Simulation summary

We ran r²SCAN on HSE06 geometries on the (B_Al–B_Al) defect complex in wurtzite aluminum nitride (P63mc, no. 186) (charge -1, spin 1/2, about C1 symmetry, nucleus: Al with 4 N at 1.89 to 1.94 Å, 2.47 Å from the atom with the most spin) (remark: this charge is never the stable one) and found that its quadrupole coupling constant CQ(²⁷Al) is -2.01 MHz and its Voronoi spin population of the atom is 0.068 electrons.
We ran DD-PBE0 on HSE06 geometries on the point defect Ta_i in alpha-alumina (charge +1, spin 1, about S6 symmetry, nucleus: Al with 6 O at 1.82 to 2.01 Å, 2.87 Å from the atom with the most spin, mean of 6 alike) (remark: the sign means little, as η is near 1) and found that its quadrupole coupling constant CQ(²⁷Al) is 3.31 MHz.
When Al on Hf's site next to Sc on Hf's site in HfO2 (Pca21) (charge -1, spin 1/2, about C1 symmetry, nucleus: Al with 6 O at 1.91 to 2.03 Å, part of the defect, 1.91 Å from the atom with the most spin) is calculated with HSE06 (remark: this charge is never the stable one; the electron may be partly the host's own), the quadrupole coupling constant CQ(²⁷Al) is -4.23 MHz, the η is 0.65, the Voronoi spin population of the atom is -0.010 electrons, the s contribution to the site's PAW-sphere spin magnetisation is -0.003 electrons, the site-projected net spin of p character (PAW sphere) is -0.005 electrons and the d-projected spin magnetization within the atom's PAW sphere is -0.001 electrons.
We ran r²SCAN on HSE06 geometries on the (V_O–Al_Zr) defect complex in m-zirconia (charge 0, spin 1/2, on the O site with 3 Zr at a mean 2.09 Å, about C1 symmetry, nucleus: Al with 5 O at 1.84 to 2.02 Å, part of the defect, 4.39 Å from the atom with the most spin) and found that its quadrupole coupling constant CQ(²⁷Al) is 8.51 MHz and its Voronoi spin population of the atom is 0.045 electrons.
When the (B_Si–Al_Si) defect complex in sinoite (disilicon dinitride oxide) (charge 0, spin 1, about C1 symmetry, nucleus: Al with 1 O at 1.70 Å and 3 N at 1.81 to 1.93 Å, part of the defect, 1.93 Å from the atom with the most spin) is calculated with r²SCAN on HSE06 geometries, the quadrupole coupling constant CQ(²⁷Al) is 9.28 MHz and the Voronoi spin population of the atom is -0.003 electrons.
We ran HSE06 on Al on Ga's site next to Li on Ga's site in beta-Ga2O3 (C2/m) (charge 0, spin 1, on the Ga site with 4 O at a mean 1.84 Å and the Ga site with 6 O at a mean 2.00 Å, about C1 symmetry, nucleus: Al with 6 O at 1.88 to 1.99 Å, part of the defect, 3.65 Å from the atom with the most spin) and found that its quadrupole coupling constant CQ(²⁷Al) is 2.68 MHz, its η is 0.62, its Voronoi spin population of the atom is -0.006 electrons, its s contribution to the site's PAW-sphere spin magnetisation is -0.002 electrons, its site-projected net spin of p character (PAW sphere) is -0.004 electrons and its d-projected spin magnetization within the atom's PAW sphere is -0.001 electrons.